Computed values

- Ti₃AuAl₂ [#123], (110)-oriented surface, 6.0 Å thick film: vdW-DF3-opt1 density of states within about 0.2 eV of the Fermi level 1.213 states/eV per atom
- ScZrZn₂, (010) film, roughly 14 Å in thickness, a {110} face of the cubic parent, outermost scandium substituted with lutetium: SOGGA density of states within about 0.2 eV of the Fermi level 0.830 states/eV per atom
- MnCoPt₂Ni₂ [#10], (001)-oriented surface, 19.0 Å thick film: BEEF-vdW density of states within about 0.2 eV of the Fermi level 0.872 states/eV per atom, spin polarisation near the Fermi level -28.80 %, largest spin moment on one atom 3.540 μB
- Y5RhPd4 [P4/mmm]: r2SCAN meta-GGA density of states within about 0.2 eV of the Fermi level 0.556 states/eV per atom